Task: estimate the HSE06+D3(BJ) result for Pt3ZrTeSe7 [P3m1] (at 1.5 GPa).
Answer: D(E) averaged from about 0.4 eV below to about 0.4 eV above EF 0.182 states/eV per atom